Computed values

We ran DD-RSH-CAM on the Hf$_\text{Sr}$ defect in cubic SrTiO$_{3}$ (Pm$\bar{3}$m) and found that its photoluminescence linewidth at 300 K for recombination of a valence-band hole with the defect in charge state +1 is 0.75 eV.